Formula	Symmetry	Case	Functional	Remark	Magnetic moment [μB per atom]
α-TeVO₄	#14	(001) surface, 18.1 Å film	HSE06 hybrid DFT	-	0.17
KFeCl₃	#12	-	GGA-PBEsol	-	0.80
FeRh₂Co	#119	(100) surface, 3.6 Å film	HSE06 hybrid DFT	-	2.00
TbAgTe2	P-421m	(100) surface, 3.5 Å film	HSE06 hybrid DFT	not the ground state	1.50
IrCo₇Ni₂	#12	-	PBEsol+SOC	-	1.26
BaCoSeSO8	Cm	-	r2SCAN meta-GGA	-	0.25
W₂TiVO₈	#44	(100) surface, 10.1 Å film	HSE06 hybrid DFT	-	0.03
Mg4MnPd5	P4/mmm	(110) surface, 6.4 Å film	HSE06 hybrid DFT	not the ground state	0.45
Sc₃Ru₂Pt	-	thin (101)-oriented layer, about 12 Å thick ({310} on the underlying cubic axes), with Co for the outermost Ru	r2SCAN meta-GGA	-	0.12
Fe₃As	#194	(0001) surface, 6.3 Å film	r2SCAN meta-GGA	-	2.20
protactinium tetrachloride	#141	-	PBEsol+SOC	doubtful	0.10
Fe2PdPt5	I4/mmm	-	DFT-LDA	not the ground state	1.02
RhMn3Te8	R-3m	-	DFT-LDA	-	0.69
Tl₂MnSiSe₄	#121	(100) surface, 11.9 Å film	r2SCAN meta-GGA	not the ground state	0.62
Mn₂RuSn	#216	(110) surface, 6.4 Å film	DFT-LDA	-	1.45
Ir₂Co	-	thin (110)-oriented layer, about 9 Å thick ({100} on the underlying cubic axes), with Rh for the outermost Co	MGGAC	-	0.37